{"formula": "one hydrogen atom at an oxygen vacancy site in a-InGaZnO4 (cooling rate of 3 K/ps)", "case": "22 sampled sites that can trap electrons, Fermi level at the conduction band minimum", "xc": "DD-PBE0", "remark": "a learned potential made the glass; not checked against measurements", "share of sites whose stable charge is +1 [%]": 91, "share of sites whose stable charge is -1 [%]": 9}
{"formula": "O vacancy occupied by a single H atom in amorphous In-Ga-Zn-O (In:Ga:Zn = 1:4:1)", "case": "24 sampled sites that can trap electrons, Fermi level at the conduction band minimum", "xc": "HSE06", "remark": "a learned potential made the glass; not checked against measurements", "share of sites whose stable charge is +1 [%]": 100}